Crystal  Space group  Case  Functional  Remark  Result
the reaction cyclo[C(CH3)(NCH3)N(CH3)SiH2]* → SiH2N(C(CH3)(NCH3))(CH3)* on Ni/Si-terminated NiSi(010) (axes b < a < c)  -  -  rev-vdW-DF2  the barrier may be far too high, as the path may not begin at the reactant's lowest pose; the path may not begin at the reactant's pose  length of the breaking C-Si bond in the transition state 2.14 Å; transition-state imaginary-mode wavenumber with immobile slab atoms, sign dropped 327 cm-1; q_ads(TS), net Bader charge -0.88 e; ZPE correction to E_a,fwd -0.02 eV
reaction HI* → H* + I* on Rh(111) precovered with 1.9 (MeCp) per nm²  -  periodic surface cell of 1.57 square nanometres  harmonic transition-state theory on r²SCAN+rVV10//rev-vdW-DF2  the same calculation in rev-vdW-DF2 missed its lab check on clean surfaces' barriers; any barrier to entering the layer is left out; the saddle is mainly another motion than the bond's breaking; the slab's lower magnetic state isn't used  log10 of the reactive sticking probability at 300 °C, assuming no blocking by the layer 0.0
HfZrO4  Pc  Ga on Hf's site next to Sc on Hf's site, polar orthorhombic phase, Hf and Zr in alternate (001) planes, charge -1, spin 1/2, about C1 symmetry, nucleus: Ga with 6 O at 1.98 to 2.06 Å, part of the defect, 2.0 Å from the atom with the most spin  r²SCAN on HSE06 geometries  this charge is never the stable one  C_Q(⁶⁹Ga) 11.3 MHz; spin-up minus spin-down electron count in the atom's Voronoi cell -0.010 electrons
V_O–H pair near the HfO2/GaN(0001) heterointerface  -  0.8 Å into amorphous HfO2 from interface 1 (Ga face, (0001), of GaN)  HSE  one site in one model; the passivant doesn't stay bonded at the defect; this method missed its lab check  a_iso (69Ga, atom with the most spin, q = +2) 1124.7 MHz
alpha-alumina  -  Mg_Al–Y_Al pair, charge +1, spin 1, about C1 symmetry, nucleus: O with 2 Al at 1.91 to 1.93 Å, 1 Mg at 2.00 Å, 1 Y at 2.12 Å and 1 O at 2.16 Å, 2.62 Å from the atom with the most spin  HSE  -  oxygen-17 hyperfine interaction tensor eigenvalue closest to zero -10.2 MHz; ¹⁷O A-tensor eigenvalue of intermediate magnitude -12.3 MHz; principal component of A(¹⁷O) with the largest absolute value -88.6 MHz; core-polarisation term of the isotropic ¹⁷O HFCC 22.1 MHz
H interstitial near the interfaces of a ZrO2/SiO2/Si(001) gate stack  -  1.4 Å into the amorphous SiO2 from interface 2, the first interface of SiO2 with ZrO2, bonded to 1 O at charge +1, bonded to 3 Zr at charge -1, Fermi level at the VBM of Si, against H2 molecules  HSE  one site in one model; not checked against measurements  ΔE_f, charge state +1 -0.28 eV
elementary step CHCHCHCHCCH2C* + * → CHCCHCHCCH2C* + H* on Ir(100)  -  -  RPBE//rev-vdW-DF2  not checked against measurements  reaction energy for separately adsorbed reactants and products -0.70 eV
single Zn adatom on α-quartz SiO2(0001) with 9.7 geminal silanols per nm²  -  -  r²SCAN+rVV10  this method missed its lab check on barriers; the adatom is only metastable, as it can react with the surface  activation energy for adatom hopping along the easiest direction 0.064 eV